First-principles data

compound; space group; system; functional; remark; result
interstitially incorporated Ag in H-containing amorphous SiOCN (11% H); -; charge 0, mean over cells; DFT-r2SCAN; the glass is a bond-switching model; "Bader charge of Ag (at the start of migration) 0.08 e; net spin moment (at the start of migration) 1 μB; distance from Ag to its nearest atom (at the start of migration) 2.47 Å; strain energy of the glass (at the start of migration) 0.77 eV"
Ni2Al3; P-3m1; Ag on Al's site, the lowest of the inequivalent sites; DFT-r2SCAN; -; "Bader charge of Ag -0.69 e; magnetic moment of Ag 0 μB; relaxation volume 3.8 Å³; shortest Ag-Ni distance 2.54 Å; shortest Ag-Al distance 2.66 Å"
Ti2AlN; P63/mmc; Ag on Ti's site; DFT-r2SCAN; -; "Bader charge of Ag -1.04 e; magnetic moment of Ag 0 μB; relaxation volume 5.3 Å³; shortest Ag-Al distance 2.54 Å; shortest Ag-N distance 2.58 Å; shortest Ag-Ti distance 3.03 Å"